{"formula": "film of TbMg(110) (Pm-3m) on CaPtO3(110) (Cmcm)", "xc": "r2SCAN+rVV10", "shortest interatomic distance across the interface [angstrom]": 1.95, "interface dipole [eV]": -1.71}
{"formula": "film of praseodymium(III) oxide (0001) (P-3m1) on germanium(100) (Fd-3m), lattice match 3", "xc": "r2SCAN+rVV10", "shortest interatomic distance across the interface [angstrom]": 1.81, "interface dipole [eV]": -1.12}